Computed values

When the strontium silver gallium fluoride Sr2AgGaF8 [C2/m] is calculated with r2SCAN, the static dielectric constant is 7.9.

When post-perovskite CaPtO$_3$ is calculated with r2SCAN, the static dielectric constant is 12.3.

When BaTe2O6 [Cmcm] is calculated with r2SCAN, the static dielectric constant is 27.0. In the lab, it shows a static permittivity of 21 (ceramic, microwave frequency).

When Ce2O3 [Ia-3] is calculated with r²SCAN+U and HSE06, the static dielectric constant is 16.8. Measurements on Ce2O3 (phase not stated) find a static permittivity of 12 (film, evaporated, high dielectric loss).

When NASICON-type KZr$_2$(AsO$_4$)$_3$ is calculated with r2SCAN, the static dielectric constant is 10.3.

When CdS [R3m, rhombohedral] is calculated with r²SCAN and r²SCAN+rVV10, the static dielectric constant is 8.8. In the lab, CdS (P63mc) shows a static permittivity of 8.9 (300 K).

When AgMn2InTe4 [I-42m] is calculated with r²SCAN+rVV10 and PBEsol+U, the static dielectric constant is 10.9.

We ran r2SCAN on Zn$_2$SiS$_4$ [I$\bar{4}$2m, tetragonal] and found that its static dielectric constant is 8.0.

When AgZn$_2$GaO$_4$ [I$\bar{4}$2m, tetragonal] is calculated with r2SCAN, the static dielectric constant is 9.9.

When HfAuIn [F$\bar{4}$3m, cubic] is calculated with r2SCAN, the static dielectric constant is 21.9.

We ran r2SCAN on Ba$_2$HfO$_2$S$_2$ [I4/mmm, tetragonal] and found that its static dielectric constant is 74.3.

We ran r²SCAN and r²SCAN+rVV10 on BaSeS [Cmcm, orthorhombic] and found that its static dielectric constant is 11.5.

When MgScGaS4 [Pnma] is calculated with r2SCAN, the static dielectric constant is 12.0.

When BaCrF$_5$ [P2$_1$2$_1$2$_1$, orthorhombic] is calculated with r²SCAN+U and HSE06, the static dielectric constant is 8.3.

We ran r2SCAN on Ca$_5$VN$_5$ [Pbcm, orthorhombic] and found that its static dielectric constant is 17.7.

When Ba4AlSbO8 [Cmmm] is calculated with r2SCAN, the static dielectric constant is 18.0.

When AgZn$_2$AlS$_4$ [I$\bar{4}$2m, tetragonal] is calculated with r2SCAN, the static dielectric constant is 8.3.

When Na$_2$S$_5$ [Pnma, orthorhombic] is calculated with r2SCAN, the static dielectric constant is 6.3.

We ran r²SCAN+U and HSE06 on Zn$_2$VO(PO$_4$)$_2$ [I4cm, tetragonal] and found that its static dielectric constant is 7.1.

We ran r2SCAN on Y$_2$GeO$_5$ [Pnma, orthorhombic] and found that its static dielectric constant is 12.8.

We ran r2SCAN on ScAs3O9 [Cc] and found that its static dielectric constant is 7.6.

We ran r2SCAN on BaPtO3 [P63mc] and found that its static dielectric constant is 12.9.

We ran r2SCAN on GeNb$_2$O$_6$ [Cc, monoclinic] and found that its static dielectric constant is 36.7.

When BaB$_4$O$_7$ [Pnma, orthorhombic] is calculated with r2SCAN, the static dielectric constant is 9.0.